Calculated properties

With PBE0-D3(BJ) on r2SCAN+rVV10 geometries, we obtain for the reaction Si-N + HBr → Si-Br + H-N of one molecule with one Si-N bond in Si-rich a-SiN:H with 13 at.% H (Si$_{52}$N$_{56}$H$_{16}$ model) (at one 1.73 Å bond picked as typical, with the attacked Si bonded to 1 H and 3 N, and the leaving N to 1 H and 2 Si at angles of 107° and 149° to the bond) (remark: the same calculation in r2SCAN+rVV10 missed its lab check on reaction energies; the glass is a bond-switching model; the molecule falls apart with no barrier; the attacked bond doesn't fully break) a reaction energy ΔE referenced to the isolated molecule and the bare glass, negative if favorable of -0.31 eV.

Calculations on the complex formed by a Sn substitutional and a Pt substitutional in Si (silicon) (q = 0) with DFT (r2SCAN) (remark: such values missed their lab check; the ground state's spin is unsure; one k-point can split like atoms by about 0.3 eV; the frozen core may make Si's shifts 10 to 20% too large) yield an average change in silicon 2p binding energy from its perfect-crystal value for 2 atoms 4.0 Å from the defect center (initial-state approximation) of -0.13 eV, a silicon 2p initial-state chemical shift in binding energy, referenced to the perfect lattice and averaged over the 2 atoms in the lower-valued of 2 distinct sets lying 4.1 Å from the centre of the defect of -0.15 eV, an initial-state Si 2p core-level binding energy shift relative to the pristine crystal for an atom 4.1 Å from the defect center (higher value of 2 inequivalent site types at that distance) of -0.02 eV, an initial-state ΔE$_B$(Si 2p), defective minus perfect crystal, for a single atom 4.6 Å from the defect centre (lower signed value of 2 site types there) of -0.07 eV, an initial-state Si 2p core-level binding energy shift relative to the pristine crystal for an atom 4.6 Å from the defect center (higher value of 2 inequivalent site types at that distance) of 0.02 eV and a Si 2p XPS binding energy shift from the pristine host (initial-state approximation, one atom 4.7 Å away from the defect center) of 0.03 eV.

With r2SCAN on r2SCAN+rVV10 geometries, we obtain for a surface Ir atom (bonded to 9 Ir, and to O and C of the adsorbate; 1.2 Å below the adsorbate-free surface's top heavy atom) beside intact adsorbed Co(CO)3(NO) on (111) surface of iridium with 25% of its fcc hollows occupied by oxygen in a 2×2 superstructure (surface coverage 0.98 nm⁻²) (remark: partly dissociated, with a bond stretched by over 18%; at best metastable, as a reacted form is lower) a Bader atomic charge q(Ir) in the electronic ground state of 0.14 e and a net Bader charge of the core-ionized iridium atom, core-hole charge included of -0.02 e.

With r2SCAN molecular dynamics, we obtain for one impact of a neutral 25 eV F atom on clean ($\bar{1}$11) surface of monoclinic HfO$_2$ (normal incidence, impact line 0.80 Å from an O atom 1.2 Å below the top and 1.59 Å from a Hf atom 1.2 Å below the top, slab at 0 K) (remark: one trajectory, not a mean) a largest depth attained by F along the inward normal from the uppermost host atom (negative above it) of 2.93 angstrom, a projectile–Hf d$_{min}$ over the whole run of 1.58 angstrom, a projectile–O d$_{min}$ over the whole run of 1.24 angstrom, a max. recoil energy (target O atoms) of 10.87 eV and a max. recoil energy (target Hf atoms) of 1.23 eV.

With RPBE on r2SCAN geometries, we obtain for Ir on Ti's site in Ti [P63/mmc] (remark: not checked against measurements) an Ir defect formation energy (reference: elemental bulk Ir) of -1.15 eV.

With RPBE on rescaled r2SCAN geometries, we obtain for a free-standing 2.27 nm thick (110) film of RuSi [Pm-3m] (11 atomic layers, 300 K, current along [001]) (remark: not checked against measurements) a ballistic conductance per unit width G/W of 18.3 G₀/nm, a ballistic conductance per unit area of 0.617 ×10¹⁵ S/m², a Sharvin conductance per unit area relative to the bulk value of 1.39 and a conductivity ratio σ/σ$_{bulk}$ assuming equal, constant relaxation times of 1.08.

Calculations on gaseous GeH2I2 (name: diiodogermane) with G0W0@ωB97X-D3(BJ)//ωB97X-D3(BJ) yield an ionization energy of occupied level 1, counted from the highest, degenerate levels grouped of 9.7 eV, an ionization energy of occupied level 2, counted from the highest, degenerate levels grouped of 10.1 eV, an ionization energy of occupied level 3, counted from the highest, degenerate levels grouped of 10.3 eV, an ionization energy of occupied level 4, counted from the highest, degenerate levels grouped of 11.9 eV, an ionization energy of occupied level 5, counted from the highest, degenerate levels grouped of 12.4 eV and an ionization energy of occupied level 6, counted from the highest, degenerate levels grouped of 13.5 eV.

Calculations on an ordered monolayer of the thiol C11H22S (R-SH → RS* + ½ H2, R = undec-10-enyl) on pristine (110) face of NiAl (molecular coverage 3.46 nm⁻², 2 per periodic cell) with optB88-vdW on rev-vdW-DF2 geometries (remark: not checked against measurements) yield an average reaction energy per adsorbate (uncoated surface and gas as reference, negative = favourable) of -2.30 eV.

With DFT (r2SCAN), we obtain for vacancy-mediated Ga diffusion in TaC (tantalum monocarbide) [Fm$\bar{3}$m] (C-site substitutional–vacancy pair, vacancy also on the C site) (remark: this method missed its lab check) a Q at fixed vacancy concentration of 3.31 eV.

Calculations on a substitutional Sr impurity at the Al site in ScAl$_7$N$_8$ [Cm] (alloy with ordered site occupancy, 2a crystallographic site with 4 adjacent nitrogen atoms, 1.91 Å away on average) with DD-RSH-CAM (remark: this charge state isn't settled) yield a nearest-neighbour Sr–N distance, charge state +3 of 2.20 angstrom, a displacement of Sr from the lattice site in charge state +3 of 0.77 angstrom, a nearest-neighbour Sr–N distance, charge state +2 of 2.26 angstrom, a displacement of Sr from the lattice site in charge state +2 of 0.14 angstrom, a nearest-neighbour Sr–N distance, charge state +1 of 2.28 angstrom and a displacement of Sr from the lattice site in charge state +1 of 0.16 angstrom.

With DFT (r2SCAN), we obtain for orthorhombic antipolar HfO$_2$ (space group No. 61, Pbca) containing lanthanum on 9.38% and vanadium on 9.38% of its cation sites (unstressed, disorder represented by a single Hf$_{26}$La$_3$V$_3$O$_{64}$ quasirandom cell) (remark: not checked against measurements) a shortest axis of the pseudocubic unit cell of 5.047 angstrom, a middle pseudocubic lattice parameter of 5.106 angstrom and a longest cell edge in the pseudocubic setting of 5.264 angstrom.

With r2SCAN with half a core hole, we obtain for an O atom (neighbours Ga at 1.89 Å (which has 4 O), Zn at 1.93 Å (3 O), Ga at 1.96 Å (5 O); 2.99 Å from the defect) at an O vacancy (charge 0; the missing O was bonded to 2 Ga and 1 Zn; nearest metals Ga at 1.5 Å, Ga at 1.6 Å, Zn at 1.9 Å, Ga at 3.5 Å and Zn at 3.5 Å) in In-Ga-Zn oxide (amorphous, 1:3:2 metal atomic ratio) (broadening = 1 eV, energy calibrated to expt. ZnO peak) (remark: such values missed their lab check; a learned potential made the glass) an O K-edge absorption onset at a cross section of 0.25 Mb of 531.34 eV, a normalized first moment of the O K-edge XAS spectrum over 528–548 eV of 538.77 eV, an energy position of peak 1 of 5 in the O K-edge X-ray absorption near-edge structure of 531.9 eV, an energy of the 2nd of 5 maxima in the oxygen K-edge X-ray absorption spectrum of 535.0 eV, an O K-edge absorption peak energy (3rd of 5 peaks) of 537.3 eV and an O K-edge XAS peak position (4th of 5 peaks) of 539.7 eV.